DFT results

At the r2SCAN+rVV10 level, Zn_3/Si(100)-p(2×2), clean, asymmetric dimers (lowest total energy among the structures sampled, no cluster-surface reaction) (remark: this method missed its lab check; may include a change of the surface itself) shows a binding energy per atom against isolated adatoms (positive if bound) of 0.12 eV, an energy to detach one atom as an isolated adatom of -0.03 eV, an energy per atom relative to the bulk metal of 0.06 eV and a binding energy per atom against free atoms (positive if bound) of 1.63 eV. According to GGA-PBEsol, Re_6 cluster on hydroxylated α-Al₂O₃(0001) with 15.3 bridging OH groups per nm² (lowest total energy among the structures sampled, no cluster-surface reaction) (remark: the same calculation in r2SCAN+rVV10 missed its lab check; rests on an intact structure that is metastable against reacting with the surface) has a binding energy per atom against isolated adatoms (positive if bound) of 4.73 eV, an energy to detach one atom as an isolated adatom of 7.22 eV, an energy per atom relative to the bulk metal of 3.39 eV, a binding energy per atom against free atoms (positive if bound) of 5.40 eV, an energy to split into adsorbed clusters of 4 and 2 atoms of 8.14 eV and an energy to split into adsorbed clusters of 3 and 3 atoms of 8.76 eV. At the GGA-PBEsol level, a 3-atom Fe cluster on bare GaAs(110) (lowest form found, unreacted with the surface) (remark: the same calculation in r2SCAN+rVV10 missed its lab check; rests on an intact structure that is metastable against reacting with the surface; its magnetic state differs between methods) shows a binding energy per atom against isolated adatoms (positive if bound) of 0.81 eV, an energy per atom relative to the bulk metal of 1.34 eV and a binding energy per atom against free atoms (positive if bound) of 4.32 eV. At the RPBE level, Sb_6/RuO₂(110) (clean surface) (lowest total energy among the structures sampled, no cluster-surface reaction) (remark: the same calculation in r2SCAN+rVV10 missed its lab check; a larger cell may hold a lower, longer shape; the slab's magnetism may be an artefact) shows a binding energy per atom against isolated adatoms (positive if bound) of 0.51 eV, an energy to detach one atom as an isolated adatom of 0.43 eV, a binding energy per atom against free atoms (positive if bound) of 2.54 eV, an energy to split into adsorbed clusters of 4 and 2 atoms of 0.07 eV and an energy to split into adsorbed clusters of 3 and 3 atoms of 0.43 eV. According to GGA-PBEsol, the In_n cluster (n = 5) adsorbed on a 1T-phase PtSe₂ monolayer (lowest total energy among the structures sampled, no cluster-surface reaction) (remark: the same calculation in r2SCAN+rVV10 missed its lab check) has a binding energy per atom against isolated adatoms (positive if bound) of 0.18 eV, an energy to detach one atom as an isolated adatom of 0.27 eV, a binding energy per atom against free atoms (positive if bound) of 2.07 eV and an energy to split into adsorbed clusters of 3 and 2 atoms of 0.57 eV. According to r2SCAN+rVV10, a 6-atom Pt cluster on monolayer MoSe2 (lowest form found, unreacted with the surface) (remark: this method missed its lab check) has a binding energy per atom against isolated adatoms (positive if bound) of 1.09 eV, an energy to detach one atom as an isolated adatom of 1.73 eV, an energy per atom relative to the bulk metal of 2.05 eV, a binding energy per atom against free atoms (positive if bound) of 4.06 eV, an energy to split into adsorbed clusters of 4 and 2 atoms of 2.66 eV and an energy to split into adsorbed clusters of 3 and 3 atoms of 3.14 eV. According to r2SCAN+rVV10, Au_4 adsorbed on the (2×1) O/Mo(110) surface with 0.50 ML O in triply coordinated sites (lowest total energy among the structures sampled, no cluster-surface reaction) (remark: this method missed its lab check; a larger cell may hold a lower, longer shape) has a binding energy per atom against isolated adatoms (positive if bound) of 0.02 eV, an energy to detach one atom as an isolated adatom of -0.48 eV, an energy per atom relative to the bulk metal of 0.47 eV, a binding energy per atom against free atoms (positive if bound) of 3.35 eV and an energy to split into adsorbed clusters of 2 and 2 atoms of -0.33 eV. At the r2SCAN+rVV10 level, cluster of 6 Nb atoms on Rh(111) (lowest total energy among the structures sampled, no cluster-surface reaction) (remark: this method missed its lab check; the slab's magnetism may be an artefact) shows a binding energy per atom against isolated adatoms (positive if bound) of -0.25 eV, an energy per atom relative to the bulk metal of 0.18 eV, a binding energy per atom against free atoms (positive if bound) of 6.58 eV, an energy to split into adsorbed clusters of 4 and 2 atoms of 0.10 eV and an energy to split into adsorbed clusters of 3 and 3 atoms of 0.01 eV.